DFT results

* Ge transport along the Σ11 (113)/[1$\bar{1}$0] symmetric tilt grain boundary in face-centred cubic Rh: PBEsol (remark: the same calculation in r2SCAN missed its lab check) E$_{m}$ of the substitutional Ge–Rh vacancy pair along [1$\bar{1}$0] 1.13 eV, E$_{m}$ of the substitutional Ge–Rh vacancy pair along [33$\bar{2}$] 1.75 eV, E$_{m}$ of the Ge interstitial/interstitialcy along [1$\bar{1}$0] 2.13 eV, E$_{m}$ of the Ge interstitial/interstitialcy along [33$\bar{2}$] 2.13 eV